DFT results

Calculations on spinel ZnCr2S4 (space group Fd-3m) with r2SCAN+D4 yield an elastic constant C33 of 148 GPa, an elastic constant C44 of 56.5 GPa and an elastic constant C66 of 56.5 GPa.